Calculated properties

compound; symmetry; case; functional; remark; result
Si₀.₅Ge₀.₅(100)-p(2×2) (clean, asymmetric-dimer model); -; S atom (bonded to H and C, and to Si of the surface) of intact adsorbed EtSH, θ = 0.82 nm⁻²; r2SCAN on r2SCAN+rVV10 geometries; one random arrangement of the alloy; "Bader charge of S (ground state) -0.20 e; Bader charge of S (with the core hole, counting its charge) -0.22 e; adsorbate's gain of Bader electrons with the core hole (which overstates the charge transfer) 0.45"
tungsten on the indium site near the interface of a-HfO₂ on a-In₃GaZn₂O₈; -; 0.7 Å into the amorphous In3GaZn2O8 from interface 2, at a site bonded to 6 O, Fermi level at the VBM of amorphous In3GaZn2O8, against bcc W and tetragonal In; HSE06 hybrid DFT; "one site in one model; a hybrid's energy for a metal is a doubtful reference; not checked against measurements"; formation energy (charge +1) -2.78 eV
hydroxylated (001) surface of monoclinic HfO₂ with 7.6 bridging OH groups per nm²; -; "surface O atom (bonded to H and 2 Hf, and to Sn of the adsorbate; 0.3 Å above the adsorbate-free surface's top heavy atom) beside reacted Sn(NMe2)4 (turned into C8H25N4Sn (with H from the slab, on Hf and O)), θ = 0.95 nm⁻²"; r2SCAN+rVV10; other products may be lower; "bond length O-H 0.97 Å; shortest bond length O-Hf 2.20 Å; longest bond length O-Hf 2.44 Å; bond length O-Sn (to the adsorbate) 2.43 Å"
single Os atom adsorbed on Ru(10-10); -; -; transition-state theory on r2SCAN+rVV10 with PBEsol's prefactor; "this method missed its lab check on barriers; functionals disagree on its spin; the slab's magnetism may be an artefact"; "rate per path of hopping in the second easiest direction (25 °C) 1.4e-11 s⁻¹; rate per path of hopping in the second easiest direction (100 °C) 5.8e-07 s⁻¹; rate per path of hopping in the second easiest direction (250 °C) 0.11 s⁻¹; rate per path of hopping in the second easiest direction (400 °C) 92 s⁻¹"
hydroxylated m-ZrO₂(001) surface at a bridging OH coverage of 7.5 nm⁻²; -; band of the umbrella of CH3 bonded to Si (3 modes per cell) at the reacting site after the step O-H* + SiMe3(NMe2) → O-SiMe3* + HNMe2, lateral cell size 1.1 nm²; DFT (PBEsol); "such values missed their lab check in r2SCAN+rVV10; the product may have lower forms"; harmonic wavenumber (intensity-weighted mean) 1198 cm-1
Al₂SiO₅ in non-crystalline form; -; reaction Al-O + H2 → Al-H + H-O of one molecule with one Al-O bond, reaction product for a single bond of length 1.92 Å selected for low TS energy, target Al bound to 5 O, departing O bound to 3 Al at 124° and 127° from the bond; r2SCAN+rVV10; a learned potential made the glass; "distance from the attacked Al to the leaving O 2.86 Å; distance from the attacked Al to the molecule's attacking H 1.63 Å; distance from the molecule's attacking H to the transferred H 1.35 Å; distance from the leaving O to the transferred H 1.02 Å"
W; Im-3m; randomly distributed substitutional Ti on W sites, 3.0 defects per 100 lattice sites; LDA on PBEsol geometries; -; density of states at the Fermi level 0.42 states/(eV atom)
aqueous half-reaction [TeOF3(OH)2]⁻ + 2 H⁺ + 2 e⁻ ⇌ [TeF3(OH)2]⁻ + H2O; -; -; r2SCAN-D4/SMD//B3LYP-D4 with 12 explicit outer waters; the method's mean absolute error on like measurements is 0.30 V; standard reduction potential vs SHE 1.02 V
polar o-phase (Pca21) ZrO₂ (001) film with 6 layers of metal ions and vacuum on both sides; -; polar axis along c, 1×2 supercell (53 Å²) with 2 OH⁻ adsorbed on the positive surface and 2 H⁺ on the negative surface, 1 Zn substituting for Zr and 1 oxygen vacancy, dopants in the outermost cation layer of the negative polar surface; r2SCAN+rVV10; "not checked against measurements; sensitive to the arrangement of H"; change on doping in the vacuum-level step (polarization's positive face minus polarization's negative face) -0.91 eV
amorphous In-Ga-Zn oxide (In:Ga:Zn = 1:4:1); -; Ga atom (bonded to 5 O at 1.90 to 1.98 Å), defect-free, quenched sample 3; LAK on r2SCAN geometries; "such values missed their lab check; a learned potential made the glass"; quadrupole coupling C_Q of ⁷¹Ga 16.0 MHz
hydroxylated α-Al2O3(0001), with 15.3 bridging OH per nm²; -; "band of the skeletal bend at CH bonded to two C (mixed with the skeletal bend at C bonded to two C and Si; the 4th highest in wavenumber of 4 such; one mode per cell) at the reacting site after the step O-H* + SiPh(OMe)3 → O-SiPh(OMe)2* + MeOH, 1.4 nm² cell"; DFT (PBEsol); "such values missed their lab check in r2SCAN+rVV10; the product may have lower forms"; harmonic wavenumber 383 cm-1
otherwise H-covered 4H-SiC(000-1); -; reaction SiF4(g) → SiF3* + F* (dissociative adsorption) at two neighbouring top atoms (bare C and bare C), 0.98 nm² cell; transition-state theory on r2SCAN+rVV10; "this method missed its lab check on barriers; a barrierless path may exist; a lower path may exist; its electronic state is in doubt"; "log10 of the rate of crossing the barrier in s⁻¹ (from the gas at 1 Torr, per free site, 1100 °C) 1.6; log10 of the rate of crossing the barrier in s⁻¹ (from the gas at 1 Torr, per free site, 1350 °C) 1.9; log10 of the rate of crossing the barrier in s⁻¹ (from the gas at 1 Torr, per free site, 1600 °C) 2.1"
SiO₂/4H-SiC stack with (0001) and (000-1) interfaces (model 4); -; "regular C-C bond with added 2 F (charge 0; 0.4 Å into the 4H-SiC from the interface at the Si face (0001) of 4H-SiC; nearest its centre are C at 1.2 Å, C at 1.2 Å and F at 1.3 Å) in a stack"; PBEsol on HSE06 geometries; "atoms' shifts narrowly missed their lab check; one small model of the interface; a bond of the stack has broken; the named bond stays whole, and another breaks"; "initial-state Si 2p binding-energy shift caused by the defect (one atom 2.8 Å from the defect's centre) 0.42 eV; initial-state Si 2p binding-energy shift caused by the defect (one atom 3.0 Å from the defect's centre) -0.19 eV; initial-state Si 2p binding-energy shift caused by the defect (one atom 3.2 Å from the defect's centre) -0.04 eV; initial-state C 1s binding-energy shift caused by the defect (one atom 3.4 Å from the defect's centre) -0.10 eV; initial-state O 1s binding-energy shift caused by the defect (one atom 3.5 Å from the defect's centre) -0.02 eV; initial-state Si 2p binding-energy shift caused by the defect (one atom 3.7 Å from the defect's centre) 0.03 eV"
clean RuAl(110) surface; -; Pt atom (bonded to 4 C, and to 2 Ru and Al of the surface) of intact adsorbed Pt(MeCp)Me3, θ = 1.00 nm⁻²; r2SCAN on r2SCAN+rVV10 geometries; "partly dissociated, with a bond stretched by over 18%; at best metastable, as a reacted form is lower"; "Bader charge of Pt (ground state) 0.11 e; Bader charge of Pt (with the core hole, counting its charge) 0.12 e; adsorbate's gain of Bader electrons with the core hole (which overstates the charge transfer) 0.82"
reaction of CrO₂Cl₂ with Si₂Cl₆ to form CrO₂(SiCl₃)Cl and SiCl₄ in the gas phase; -; -; ωB97X-D3(BJ); -; "Si-Cl distance (new bond in the second product) 2.02 Å; Si-Cl Mayer bond order (new bond in the second product) 1.25; Hirshfeld charge on the Si in the second product 0.34 e"
GaN(0001) with OH on 75% and H₂O on 25% of the top-layer Ga atoms; -; reaction O-H* + Ti(NMe2)4 → O-Ti(NMe2)3* + HNMe2 (first ligand exchange), 1.05 nm² slab cell; rev-vdW-DF2//r2SCAN+rVV10; "not checked against measurements; other bonds change too; the polar slab has an unscreened field"; "reaction energy (from the separated reactants to the separated products) -2.15 eV; reaction energy (from the separated reactants to the adsorbed products, before desorption) -1.19 eV"